According to r2SCAN on r2SCAN+rVV10 geometries, a C atom (bonded to 3 H and Pt; one of 3 alike) of intact adsorbed Pt(MeCp)Me3 on bare Co(0001) (coverage 1.19 per nm²) (remark: at best metastable, as a reacted form is lower; the hole is probably overscreened in this small cell; a charge-transfer final state, so the main line may lie higher) has a Bader atomic charge q(C) in the core-hole final state, hole charge counted of -1.03 e and an adsorbate Bader electron gain in the core-hole state (overstates charge transfer) of 0.78. At the HISS level, Sc on Y's site in cubic Y2O3 in Ia-3 (on the Y site with 6 O neighbours at a mean 2.28 Å, net spin 0 μB at charge 0 and 1 μB at charge -1) (remark: from an extrapolated curve; such values missed their lab check) shows a Franck–Condon shift dFC in charge state -1, from the geometry of charge state 0 of 1.41 eV and a Huang–Rhys factor on the q = -1 potential energy surface, starting from the q = 0 structure of 36. At the PBEsol + defect scattering theory level, N at a vacancy of Pt near Pt on Al's site in Pt2Al3 in P-3m1 (replacing one 2d Al atom) (remark: not checked against measurements) shows a direction-averaged residual resistivity per atomic percent in the dilute limit of 52.7 μΩ cm per at.%. At the PBEsol ΔSCF on HSE06 geometries level, an O atom (bonded to 1 H at 0.98 Å and 2 Hf at 2.04 to 2.17 Å; bonded to the added H; 0.7 Å into the monoclinic HfO2 from the interface) at interstitial H (charge +1; 0.2 Å into the monoclinic HfO2 from the interface) in a stack of (001)-oriented monoclinic HfO2 on amorphous SiO2 (remark: atoms' shifts narrowly missed their lab check; one small model of the interface) shows a change in the same atom's O 1s binding energy on introducing the defect of 2.11 eV, an initial-state O 1s binding energy shift relative to the same atom in the defect-free structure of 1.42 eV and an O 1s chemical shift due to final-state effects, relative to the same atom in the defect-free system of 0.69 eV. According to PBEsol ΔSCF on HSE06 geometries, an added F atom (bonded to 1 Si at 1.58 Å; 3.9 Å into the amorphous Si4O5N2 from the interface) at an O vacancy with added F (charge -1; 2.1 Å into the amorphous Si4O5N2 from the interface) in a stack of Si4O5N2 film on the Si(001) substrate (remark: atoms' shifts narrowly missed their lab check; one small model of the interface) has a F 1s BE (vs. Si VBM, calibrated to one measured peak) of 685.88 eV. At the DD-PBE0 level, interstitial O in amorphous In-Ga-Zn oxide (In:Ga:Zn = 5:1:6) (at a site where it rests at charge 0 as a peroxide ion, with O bonded to In at 2.17 Å, Zn at 2.21 Å, In at 2.55 Å, and O bonded to In at 2.13 Å, In at 2.38 Å, In at 2.41 Å, Fermi level at the conduction band minimum, against ½O2) (remark: a learned potential made the glass; not checked against measurements, and a related check on crystals missed; one site in one model) shows a defect formation energy, q = -2 of -1.64 eV. At the HSE06 level, substitutional aluminum on the zirconium site next to substitutional tantalum on the hafnium site in ordered Hf0.5Zr0.5O2 in Pc, no. 7 (polar orthorhombic phase, Hf and Zr in alternate (001) planes, charge +1, spin 1/2, about C1 symmetry, nucleus: Ta with 7 O at 1.93 to 2.22 Å, part of the defect, 3.25 Å from the atom with the most spin) (remark: transition-metal guests' couplings missed their lab check; a lower, rearranged state exists; the PAW potential made test molecules' isotropic parts too large; the isotropic part lacks core polarization; in a test radical the isotropic part was over 25% off the all-electron value) shows a ¹⁸¹Ta principal hyperfine constant of smallest magnitude of -4.07 MHz, an intermediate-magnitude principal value of the ¹⁸¹Ta hyperfine coupling tensor of -4.90 MHz and a largest-magnitude principal value of A(¹⁸¹Ta) of -5.13 MHz. According to HSE06, substitutional zirconium on the lanthanum site next to a native oxygen interstitial in A-type lanthana (charge 0, spin 1/2, about Cs symmetry, nucleus: Zr with 5 O at 2.01 to 2.13 Å, part of the defect, 3.33 Å from the atom with the most spin) (remark: this charge is never the stable one; the isotropic part is numerically unsure by about 3 MHz; the isotropic part lacks core polarization) has a ⁹¹Zr isotropic hyperfine coupling constant of 3.30 MHz. According to harmonic transition-state theory on r2SCAN+rVV10//rev-vdW-DF2, the reaction Rh(acac)(cod)* → Rh(CH3C(O)CHC(CH2)O)(cod)* + H* on Rh(211) precovered with 5.6 CH3 per nm² (1.78 nm² cell, acac: acetylacetonate, cod: 1,5-cyclooctadiene) (remark: the same calculation in rev-vdW-DF2 missed its lab check on clean surfaces' barriers; the slab's lower magnetic state isn't used; may be too fast, as any rise to the separated fragments isn't counted) has a log10 kf(200 °C) in s⁻¹ of 2.8, a log10 kf(300 °C) in s⁻¹ of 4.4, a log10 kf(400 °C) in s⁻¹ of 5.6 and a log10 of the reactive sticking probability at 300 °C, assuming no blocking by the layer of -1.0. According to PBEsol, rs-MgO (16-f.u. supercell, 4 Mg replaced with Cd) (one quasi-random cell, stress-free, space group P1, pseudocubic axes a ≤ b ≤ c) (remark: not checked against measurements; includes local shifts around the defects) has a mean Mg polar displacement along the a axis of 0.000 Å, a mean Mg polar displacement along the b axis of 0.001 Å, an average Mg polar off-centering along c of 0.000 Å and a P_ion (formal charges) of 0.0 μC/cm2. According to LAK on r2SCAN geometries, a Ga atom (bonded to 4 O; 3.50 Å from the defect) at an O vacancy holding one H (charge +1; as H on metal; the missing O was bonded to 1 In and 2 Ga; nearest metals Ga at 1.6 Å, In at 2.5 Å, Ga at 2.8 Å, Ga at 2.8 Å and In at 3.2 Å) in amorphous multicomponent oxide with In, Ga and Zn cations in a mole ratio of 2:3:1 (remark: such values missed their lab check; a learned potential made the glass; includes a lasting rearrangement of the glass; the sign means little, as η is near 1) has a ⁷¹Ga quadrupole coupling C_Q (eQV_zz/h) of 8.7 MHz. According to RPBE on rescaled rev-vdW-DF2 geometries, Ir_Rh in RhAl(110) (Al/Rh-terminated, site depth 2.3 Å) (remark: the same calculation in rev-vdW-DF2 missed its lab check on pure metals; reference state: run without spin, though it may be magnetic) has an E_segr from a like site at 4.3 Å depth to this site (negative if exothermic) of 0.04 eV. At the HSE06 ΔSCF level, an O atom (bonded to 4 Al at 1.85 to 2.27 Å; 2.4 Å from the defect's centre; 2.2 Å into the amorphous Al2O3 from the interface at the C face (000-1) of 4H-SiC) at an O vacancy (charge +2; 2.1 Å into the amorphous Al2O3 from the interface at the C face (000-1) of 4H-SiC) in a stack of heterostructure of Al2O3 on 4H-SiC with (0001) substrate orientation (remark: atoms' shifts narrowly missed their lab check; one small model of the interface; includes a wider rearrangement of the stack) shows an O 1s core-electron binding energy shift (ΔCEBE), zeroed at the interior average of the amorphous Al2O3 film without the defect of 1.04 eV. According to r2SCAN, an In atom (with a share of the trapped electrons; neighbours O at 2.08, 2.17 and 2.19 Å; nearest metal Ga at 2.67 Å; 1.57 Å from the defect) at an O vacancy (charge 0; the missing O was bonded to 1 In, 1 Ga and 1 Zn; nearest metals Ga at 1.5 Å, In at 1.6 Å, Zn at 2.2 Å, Ga at 3.3 Å and Ga at 3.6 Å) in amorphous multicomponent oxide with In, Ga and Zn cations in a mole ratio of 1:4:1 (remark: such values missed their lab check, which had only other elements; a learned potential made the glass) has a ¹¹⁵In quadrupolar coupling constant C_Q of -337 MHz and an EFG asymmetry parameter η of 0.48. At the harmonic transition-state theory on r2SCAN+rVV10//rev-vdW-DF2 level, the conversion of adsorbed Ru(acac)3 into adsorbed Ru(CH3C(O)CHC(CH2)O)(acac)2 plus adsorbed H on Ru(10-15) covered beforehand with 5.9 O per nm² (1.69 nm² cell, acac: acetylacetonate) (remark: the same calculation in rev-vdW-DF2 missed its lab check on clean surfaces' barriers; the layer rearranges into a higher form than its reference, and a lower one may exist; the search may have missed a lower arrangement of the layer; may be too fast, as any rise to the separated fragments isn't counted) shows a log10 kf(200 °C) in s⁻¹ of 9.8, a log10 kf(300 °C) in s⁻¹ of 10.2, a log10 kf(400 °C) in s⁻¹ of 10.4 and a log10 of the reactive sticking probability at 300 °C, assuming no blocking by the layer of 0.0. According to optB88-vdW//rev-vdW-DF2, the reaction acac* → CH3C(O)CHC(CH2)O* + H* on Al-terminated NiAl(100) (acac: acetylacetonate) (remark: not checked against measurements) has a ΔEr (each adsorbed species calculated separately) of -0.81 eV.